| formula | symmetry | case | method | remark | result | lab value |
|---|---|---|---|---|---|---|
| Cs3K2SnP3 | P21/c | - | r²SCAN+rVV10 | - | calculated band gap 1.22 eV | - |
| cubic zinc monosulfide | - | - | r²SCAN | - | shear modulus 36 GPa; Young's modulus 93 GPa | shear modulus = 31.2 GPa (β), Young's modulus = 75 GPa (zincblende) |
| SnAl2ZnN4 | #82 | - | r²SCANh | - | calculated band gap 2.97 eV | - |
| γ-manganous sulfide | - | - | Boltzmann equation in r²SCAN | without scattering by spins | ratio of the best direction's lattice thermal conductivity to the worst's at 300 K by the Boltzmann equation in r2SCAN 1.05; lattice thermal conductivity in its worst direction at 300 K by the Boltzmann equation in r2SCAN 16.51 W/(m K); mean lattice thermal conductivity in r2SCAN at 300 K 16.8 W/(m K) | - |
| TiOSe | #198 | - | r²SCAN+U | - | energy of formation -2.04 eV/atom | - |
| Zr2N | P42/mnm | (310) surface | r²SCAN | - | surface energy 2.19 J/m2 | - |
| dysprosium dititanate (Dy2Ti2O7) | #227 | - | r²SCAN | - | volume 11.7 Å³/atom | - |
| Li6Mg2Ta5Sb5O30 | P1 | - | r²SCAN, static, by perturbation theory | - | powder's static d 1.24 pm/V; static d for like polarisations in the best direction 2.58 pm/V | - |
| BeCN2 | #119 | - | r²SCANh | - | calculated least direct gap 5.41 eV; density 2.16 g/cm³; energy above competing phases 67 meV/atom | - |
| RbMnN2 | Fd-3m | - | r²SCAN with the coupling to phonons | - | Sommerfeld coefficient γ in r2SCAN, with any correction for spin-orbit coupling 7.24 mJ/(mol K²) | - |
| ReWTa2 | #123 | - | r²SCAN | - | spin polarisation of the current, negative for the minority spin 0.00 %; lowest plasma frequency of any direction 6.09 eV; highest plasma frequency of any direction 6.48 eV; resistivity times mean free path 11.5 10⁻¹⁶ Ω m²; resistivity times mean free path, along the best axis 10.8 10⁻¹⁶ Ω m²; resistivity times mean free path, along the worst axis 12.0 10⁻¹⁶ Ω m² | - |
| Pb6Tl6CdK6(10-11) surface | #148 | - | r²SCAN | - | surface energy 0.20 J/m2 | - |
| NiLa3 | #62 | - | r²SCAN | - | logarithmic mean energy of the phonons that couple in r2SCAN 6.5 meV; London penetration depth without defects in r2SCAN 132 nm; coherence length without defects in r2SCAN 40 nm; spread of the superconducting gap over the Fermi surface in r2SCAN 23 %; product of λ and the phonons' mean square energy in r2SCAN 56 meV² | - |
| AuAlSnTe4 | I-4 | temperature: 600, bands: hse06, carriers: holes, doping: 19 | strained cells' levels (r²SCAN, without spin-orbit coupling) | - | holes' deformation potential 1.4 eV | - |
| BeBaGe | #194 | - | r²SCAN | - | calculated band gap 0.00 eV | - |
| LiIn3Ta2O6 | P63/mcm | - | r²SCAN+rVV10 | - | width of the clear window above the lowest plasmon 0.94 eV; width of the hyperbolic range of photon energy 2.81 eV; chroma C* 1; lightness L* 85; redness a* -1; yellowness b* 0.0 | - |
| hexagonal WC | P-6m2 | - | r²SCAN | - | shear modulus 296 GPa; Young's modulus 715 GPa | shear modulus = 270 GPa (ceramic, typical value), Young's modulus = 696 GPa (simple hexagonal) |
| BeCd2HgTe4 | #115 | - | r²SCAN+rVV10 | - | calculated least direct gap 0.98 eV | - |
| Cd3MgSb8 | #21 | temperature: 300 | r²SCAN+rVV10 | - | lattice thermal conductivity in its best direction at 300 K by the Boltzmann equation in r2SCAN 1.88 W/(m K); mean lattice thermal conductivity with one isotope of each element at 300 K by the Boltzmann equation in r2SCAN 1.45 W/(m K); share of the heat-carrying phonons' scattering that is by four-phonon collisions at 300 K by the Boltzmann equation in r2SCAN 12.0 %; free path beyond which half of the heat is carried at 300 K by the Boltzmann equation in r2SCAN 58.1 nm; lattice thermal conductivity along a at 300 K by the Boltzmann equation in r2SCAN 1.12 W/(m K); lattice thermal conductivity along b at 300 K by the Boltzmann equation in r2SCAN 1.33 W/(m K) | - |
| hafnium(II) oxide (HfO) | #189 | compare: mixture | PBEsol | - | volume in PBEsol 12.25 Å³ per atom; formation energy in PBEsol -2.668 eV per atom | - |
| InPtNa3 | #187 | - | r²SCAN | - | bulk modulus 28 GPa | - |
| SnP | I4mm | - | PBEsol | - | energy of formation -0.06 eV/atom | - |
| MgSc4B4ON2 | #156 | - | r²SCAN | - | bulk modulus 187 GPa | - |
| Sn3Se2S | #62 | - | r²SCAN+rVV10 | - | density 5.73 g/cm³; energy above competing phases 3 meV/atom; cohesive energy 3.64 eV/atom | - |
| sodium tetraselenophosphate (Na3PSe4) | #114 | - | r²SCAN+rVV10 with the gap of HSE06, with independent particles | - | film's extinction coefficient k at 193 nm 1.09; film's refractive index n at 193 nm 1.97 | - |
| In2Sc2Te3Se | #160 | - | r²SCAN | - | bulk modulus 36 GPa | - |
| Mo5B6 | #65 | - | r²SCAN | - | volume 9.8 Å³/atom | - |
| SnGa2CdP4 | #111 | temperature: 300 | Boltzmann equation in r²SCAN+rVV10 | - | mean lattice thermal conductivity in r2SCAN with dispersion forces at 300 K 30.8 W/(m K); lattice thermal conductivity in its worst direction at 300 K by the Boltzmann equation in r2SCAN 29.21 W/(m K); ratio of the best direction's lattice thermal conductivity to the worst's at 300 K by the Boltzmann equation in r2SCAN 1.08; mean width of the phonons, as a share of their frequency, at 300 K by the Boltzmann equation in r2SCAN 0.29 %; share of the lattice thermal conductivity that is tunnelling between modes at 300 K by the Boltzmann equation in r2SCAN 0.17 % | - |
| trimagnesium dibismuthide (Mg3Bi2) | #122 | temperature: 900, bands: hse06, carriers: holes, doping: 19 | strained cells' stresses (r²SCAN) | - | longitudinal modulus, as AMSET was given it 60 GPa | - |
| lanthanum orthoborate (LaBO3) | #62 | (210) surface | r²SCAN | - | surface energy 0.84 J/m2 | - |
| SnTi3O8 | #71 | - | HSE06 | - | calculated least direct gap 3.44 eV; density 5.03 g/cm³; energy above competing phases 50 meV/atom | - |
| AcKS2 | #166 | - | the Bethe-Salpeter equation (on r²SCAN's bands) | - | binding energy of the lowest singlet exciton by the Bethe-Salpeter equation 0.503 eV; height of the first bright exciton above the lowest singlet 70 meV; separation of the lowest singlet from the first that isn't dark 70 meV; total oscillator strength of the first bright exciton 3.80 per nm³; best-polarised oscillator strength of the first bright exciton 5.7 per nm³; height of the lowest singlet exciton above the lowest triplet 135.1 meV | - |